GaF3(01-12) surface at a six-coordinate site, ligand transfer F* + AlCl(CH3)2 → Cl* + AlF(CH3)2, which hands Cl to a top Ga atom (originally bonded to 6 F), 2.01 nm² surface cell
functional: r2SCAN+rVV10
zero-point correction to the activation barrier (from the start of the path): -0.01 eV
zero-point correction to the transition-state energy (relative to the separated reactants): 0.06 eV
zero-point correction to the adsorption energy before reaction: 0.05 eV
zero-point correction to the reaction energy (from the separated reactants to the separated products): -0.01 eV

gas-phase DEA reaction RuO3F2 + e⁻ → RuO3F + F⁻
functional: r2SCAN-D4//ωB97X-D3(BJ)
remark: not checked against measurements; the double hybrid and the other functionals disagree
thermochemical threshold energy at 0 K: -1.01 eV

cleavage of the CH2F–O bond in gas-phase CH2FO, parent molecule: fluoromethoxy radical
functional: r2SCAN-D4//ωB97X-D3(BJ)
remark: not checked against measurements
bond dissociation energy at 0 K: 4.47 eV

LuSi (Cmcm, orthorhombic), Lu vacancy
functional: RPBE + transition-state theory with r2SCAN vibrations
remark: the same calculation in r2SCAN missed its lab check on diffusion in compounds
log10 of the defect's own diffusion coefficient in cm²/s at 300 °C (along b): -24.2

pristine Cu2O(111) surface, top Cu atom (originally bonded to 1 O) carrying 1 acnac (the surface has 1 H on its O atoms; acnac = 4-iminopent-2-en-2-olate), 1.24 nm² surface cell
functional: r2SCAN+rVV10
remark: its electronic state is in doubt
Bader charge of the Cu atom: 0.83 e
total Bader charge of the ligands: -0.53 e
outward displacement of the Cu atom: 0.55 Å
length of the Cu atom's shortest bond to the surface: 1.91 Å
number of the Cu atom's remaining bonds to the surface: 1

ilmenite BaSnO3, R-3 structure at its equilibrium lattice parameters
functional: HSE06 on r2SCAN+rVV10 geometries
remark: not checked against measurements; the ilmenite-type cell's phonons weren't tested
calculated band gap: 4.5 eV

gas-phase dissociative ionization e⁻ + SiH(NHtBu) → SiH + NHtBu⁺ (rearranged) + 2 e⁻
functional: ωB97M-V//ωB97X-D3(BJ)
remark: not checked against measurements
thermochemical threshold energy at 0 K: 9.29 eV

gas-phase FeH(CO)⁺ production via e⁻ + FeH(CO)2 → FeH(CO)⁺ + CO + 2e⁻
functional: PBE0-D3(BJ)//ωB97X-D3(BJ)
remark: not checked against measurements; a ground state's spin is unsure
thermochemical threshold energy at 0 K: 8.66 eV

dissociation of adsorbed PF2 into adsorbed PF and F on Rh(211)
functional: harmonic transition-state theory on r2SCAN+rVV10//rev-vdW-DF2
remark: the same calculation in rev-vdW-DF2 missed its lab check on barriers; the slab's lower magnetic state isn't used
log10 of the forward rate constant in s⁻¹ (200 °C): 9.9
log10 of the forward rate constant in s⁻¹ (300 °C): 10.4
log10 of the forward rate constant in s⁻¹ (400 °C): 10.7
log10 of the backward rate constant in s⁻¹ (300 °C, per site at unit coverages): 1.0

diamond cubic Si (Fd-3m), Sb on Si's site next to interstitial N, charge +1, spin 1/2, about Cs symmetry, nucleus: N with 3 Si at 1.73 to 1.77 Å, part of the defect, 1.73 Å from the atom with the most spin
functional: HSE06
remark: sensitive to the k-mesh
quadrupole coupling eQVzz/h of ¹⁴N: -2.57 MHz
field-gradient asymmetry η: 0.59
net spin on the atom (in its Voronoi cell): 0.022 electrons
net s spin on the atom (in its PAW sphere): 0.001 electrons
net p spin on the atom (in its PAW sphere): 0.009 electrons

amorphous InGaO_x (In/Ga = 1/1), In atom (bonded to 5 O; 3.92 Å from the defect) at an O vacancy holding one H (charge +1; as H on metal; the missing O was bonded to 1 In and 3 Ga; nearest metals Ga at 1.8 Å, In at 2.0 Å, Ga at 2.5 Å, Ga at 2.7 Å and Ga at 3.0 Å)
functional: LAK on r2SCAN geometries
remark: such values missed their lab check, which had only other elements; a learned potential made the glass
quadrupole coupling C_Q of ¹¹⁵In: 312 MHz

SiCl3CH3 on Ni/Si-terminated NiSi(111)
functional: detailed balance with unit sticking on optB88-vdW//rev-vdW-DF2
remark: the same calculation in rev-vdW-DF2 missed its lab check on binding energies
log10 of the desorption rate constant in s⁻¹ (200 °C): 10.8
log10 of the desorption rate constant in s⁻¹ (300 °C): 11.6
log10 of the desorption rate constant in s⁻¹ (400 °C): 12.2

unsupported (100) nanosheet comprising 6 cationic layers of m-ZrO2 (P21/c), under -1.5% biaxial strain, clean surfaces
functional: HSE06 on r2SCAN+rVV10 geometries
remark: not checked against measurements; the k-mesh can miss a band edge
ionisation energy (mean of both faces): 8.25 eV
electron affinity (mean of both faces): 3.10 eV
calculated band gap (counting any surface states): 5.2 eV

a-Al2O3 with chemisorbed Mo(NMe2)3 (OH: 7.2 nm⁻², bound through O, formed from Mo(NMe2)4 + O-H* with HNMe2 released), reaction Mo(NMe2)3* + H2 → MoH(NMe2)2* + HNMe2, at a gas pressure of 10 Pa, in a 1.11 nm² simulation cell
functional: transition-state theory on ωB97M-V//r2SCAN+rVV10
remark: not checked against measurements; one patch of a glass that a learned potential made; the path was followed in a higher electronic state; the precursor's own reaction is doubtful; the slab has a lower form
Arrhenius activation energy of desorption of the gaseous product (250 °C): 1.45 eV
log10 of the rate constant of desorption of the gaseous product in s⁻¹ (250 °C): 4.4

gaseous SiMeBr3⁻, doublet, anion of: tribromo(methyl)silane
functional: ωB97X-D3(BJ)
lowest Hirshfeld spin population on one Br atom: 0.07
highest Hirshfeld spin population on one Br atom: 0.20

W (110), bare, reaction ZrCl4 → ZrCl3* + Cl* at a full inhibitor layer of (dimethylamino)trimethylsilane (bound by SiMe3(NMe2) → SiC5H14N* + ½ H2; 2.0 per nm²), less one molecule per cell,, at a gas pressure of 10 Pa, in a 1.48 nm² simulation cell
functional: transition-state theory on rev-vdW-DF2//r2SCAN+rVV10
remark: not checked against measurements; with estimated vibrations
Arrhenius activation energy of the reaction from the adsorbed state (250 °C): 0.39 eV
log10 of the rate constant of the reaction from the adsorbed state in s⁻¹ (250 °C): 9.3
log10 of the reverse rate constant in s⁻¹ (250 °C): 12.6
log10 of the forward rate per site in s⁻¹, ignoring the reverse reaction (250 °C): 4.2